Task: estimate the LDA result for ordered Ga0.5Al0.5 [R-3m].
Answer: average volume per atom 16.3 Å³ per atom

Task: estimate the WC result for cubic SrF2 [Fm-3m] (-0.5% biaxial strain in the (110) plane).
Answer: theoretical bandgap 7.13 eV